Computed values

Al-for-W substitution at the CSL interface of tetragonal WSi$_2$(110) and TiN(111) (Ti-terminated), solute in place of W, 3.4 Å away from the interface plane, areal density one solute per 0.71 nm², 4:9 cell matching, rotation angle 0.2°, TiN in-plane strains of 1.2% and 0.4% / DFT-r2SCAN (remark: not checked against measurements; an idealized interface, with no sites tried inside the TiN) / segregation energy E$_{seg}$ (zero: solute substituting in bulk WSi$_2$, negative: bound) -0.58 eV
Ru-for-W substitution at the (103)[010] symmetric tilt grain boundary in WSi$_2$ with the C11b structure, solute coverage of one atom per 1.00 nm² / DFT-PBEsol (remark: not checked against measurements) / segregation energy at the most stable site, relative to a substitutional site in bulk WSi$_2$ (negative = favorable segregation) -0.44 eV